Calculated properties

SevenNet-l3i5 (machine-learned potential) predicts that Sc2TeS (No. 166) has a Voigt–Reuss–Hill shear modulus of 37.25 GPa, a polycrystalline Young's modulus (Hill) of 96.26 GPa, an elastic constant C11 of 128.3 GPa, an elastic constant C12 of 47.09 GPa, an elastic constant C13 of 55.85 GPa and an elastic constant C33 of 120.0 GPa.

LDA gives NiPt2Mo (No. 123) a density of electronic states g(E) within roughly 0.2 eV on either side of the Fermi level of 1.023 states/eV per atom and an average Fermi velocity of 4.061 10⁵ m/s.